Calculated properties

compound & space group & method & result & observed \\
\hline
ZrVF$_6$ & #225 & HSE06 & calculated minimum direct band gap 3.30 eV & - \\
Ag$_2$YBiS$_4$ & #166 & HSE06 & calculated minimum direct band gap 2.01 eV & - \\
Li$_3$SCl & #161 & HSE06 & calculated minimum direct band gap 5.45 eV & - \\
BaCd(CO$_3$)$_2$ & #148 & HSE06 & calculated minimum direct band gap 5.70 eV & - \\
chalcopyrite zinc silicon phosphide & - & HSE06 & calculated minimum direct band gap 1.98 eV & smallest direct gap = 2.98 eV (chalcopyrite, A transition, pseudodirect material) \\
Ba$_2$CoSbO$_6$ & #99 & HSE06 & calculated minimum direct band gap 3.18 eV; crystallographic density D$_x$ 6.87 g/cc & - \\
NaSn$_3$SbTe$_5$ & #160 & HSE06 & calculated minimum direct band gap 0.29 eV & - \\
rhombohedral lanthanum oxyfluoride & #166 & HSE06 & calculated minimum direct band gap 5.85 eV & - \\
Ba$_2$HgAs$_2$ & #72 & HSE06 & calculated minimum direct band gap 1.06 eV & - \\
cadmium cobaltite spinel & - & HSE06 & calculated minimum direct band gap 3.87 eV & - \\
Li$_5$CuO$_3$ & #71 & HSE06 & calculated minimum direct band gap 4.04 eV & - \\
Cs$_2$Ge$_2$SiSe$_5$ & #113 & PBE & calculated minimum direct band gap 2.15 eV & - \\
lithium carbodiimide & #139 & HSE06 & calculated minimum direct band gap 4.88 eV & - \\
LaAgOSe & #129 & HSE06 & calculated minimum direct band gap 2.17 eV & - \\
potassium aluminate & #92 & r²SCAN & calculated minimum direct band gap 4.59 eV & - \\
Rb$_2$PdH$_6$ & #225 & HSE06 & calculated minimum direct band gap 4.46 eV & - \\